Calculated properties

B4 S4 Se3 Te1 (space group P1) was studied in DFT (LDA) (remark: doubtful: the cell and its end members may not have kept one structure), where its energy of mixing from BSeS and BTeS in the P-1 structure equals 6.505 meV/atom.